Computed values

r2SCAN predicts that the (11-22) surface plane of LuTaP2 (lutetium tantalum phosphide) (P63/mmc, hexagonal) has an E_surf of 1.71 J m⁻².
r²SCAN+rVV10 predicts that BSCl (P63mc) has a magnetic moment of 0.00 μB/atom.
HSE06 predicts that HgGaF5 (mercury gallium fluoride) (C2/c, monoclinic) (carriers: electrons) has a minimum vertical separation between the two lowest conduction bands near the CBM (HSE06, up to 5 eV) of 2.45 eV.
r²SCAN+U predicts that CuPbTlGeO4 (P21/c, monoclinic) has a ΔEf of -1.30 eV atom⁻¹.
HSE06 predicts that ThTc2H6 (thorium technetium hydride) (Pnma, orthorhombic) has a calculated direct gap Eg^dir of 0.44 eV and a density of 9.41 g/cc.
r²SCAN+rVV10 gives RaHfTe3 (Pnma) a density of 7.46 g/cc, an E_compound − E_competing phases of 38 meV/atom and a cohesive energy Ec of 4.52 eV atom⁻¹.
r²SCAN+rVV10 predicts that Sn2Ag3Si3P6 (I-43m, cubic) has a ΔEf of -0.17 eV atom⁻¹.
r2SCAN gives La3Al (Pm-3m) an ω_log (r2SCAN) of 6.3 meV, a defect-free London length λL with the r2SCAN functional of 95 nm, a ξ0 (clean limit, r2SCAN) of 5 nm, a relative width of the superconducting gap distribution on the Fermi surface (r2SCAN functional) of 16 % and a λep⟨(ħω)²⟩ with the r²SCAN functional of 184 meV².
PBEsol predicts that V4N5 (P63/mmc) has a ΔEf of -1.14 eV atom⁻¹.
r²SCAN+rVV10 predicts that SrSe3 (strontium selenide) (Pca21, orthorhombic) has a shear modulus of 13 GPa and a Young's modulus of 34 GPa.
HSE06 gives In4Ga3Al3O12N2 (P-6m2) a calculated bandgap energy of 2.67 eV.
the Bethe-Salpeter equation (on r²SCAN's bands) gives SiHBr (P21/m, monoclinic) a BSE-calculated electron–hole binding energy of the lowest-lying spin-singlet exciton of 0.890 eV, an energy of the first bright exciton relative to the lowest singlet exciton of 0.000 meV, a splitting between the lowest singlet and the first non-dark singlet of 0.000 meV, a total oscillator strength of the lowest bright exciton of 1.12 per nm³, a f_osc (first bright exciton, optimal polarization) of 3.3 per nm³ and a ΔEST of 202.5 meV.
r2SCAN gives layered perovskite RuSr2O4 (I4/mmm, tetragonal) a B0 of 147 GPa.
r2SCAN predicts that Tl2SnCl6 (thallium tin chloride) (Fm-3m, cubic) has a density of 4.89 g/cc, an E_compound − E_competing phases of -62 meV/atom and a cohesive energy Ec of 2.92 eV atom⁻¹.
r²SCAN's bands fitted to HSE06's (with spin-orbit coupling) predicts that marcasite-type RuTe2 (Pnnm) (temperature: 300, bands: hse06, carriers: electrons, doping: 19) has an input bandgap (HSE06+SOC) of 0.97 eV.
r²SCAN+rVV10 gives Sn2Rh3TiZr2Li3Ge (P4/nmm, tetragonal) a density of 7.49 g/cc, an E_compound − E_competing phases of 267 meV/atom, a cohesive energy Ec of 4.71 eV atom⁻¹ and a D(EF) of 0.28 per eV per atom.
G₀W₀@PBEsol gives Sc2NS (R-3m, rhombohedral) (start: PBEsol) an electron lifetime at 2 eV (G0W0 on PBEsol) of 4.5 fs, an electron IMFP at 2 eV from PBEsol-based G0W0 of 1.5 nm, a hole lifetime at 2 eV (G0W0 on PBEsol) of 19.1 fs, a hot-hole inelastic scattering length at 2 eV by G0W0 starting from PBEsol of 7.8 nm and an electron IMFP at 5 eV from PBEsol-based G0W0 of 0.4 nm.
r²SCAN+rVV10, from the optical spectrum gives ZrBeAl intermetallic (P-6m2, hexagonal) a plasma frequency of the conduction electrons of 4.41 eV.
r2SCAN predicts that the TaTi2MgLiC2O3(10-3) surface (P21/m, monoclinic) has a work function φ of 3.34 eV.
r2SCAN predicts that Cs3Bi2V3O12 (cesium bismuth vanadium oxide) (R-3c, rhombohedral) has an average volume per atom of 20.9 Å^3/atom.
r2SCAN predicts that the inverse perovskite AlSc3N(110) surface has a work function φ of 2.69 eV.
G₀W₀@r²SCAN gives 1T-RhTe2 (P-3m1) a G0W0 quasiparticle lifetime of electrons 2 eV above the Fermi level of 8.7 fs, a G₀W₀ IMFP for 2 eV electrons of 6.0 nm, a G₀W₀ IMFP for 5 eV electrons of 2.6 nm, a G0W0 quasiparticle lifetime of holes 2 eV below the Fermi level of 4.4 fs and an inelastic mean free path (IMFP) of 2 eV holes from G₀W₀ of 1.2 nm.
HSE06 predicts that WInCsO4BrCl (C2/m, monoclinic) has a calculated bandgap energy of 4.55 eV.
r2SCAN gives Mo2MnFeB3 (molybdenum manganese iron boride) (Cmcm, orthorhombic) a magnetic moment of 0.03 μB/atom.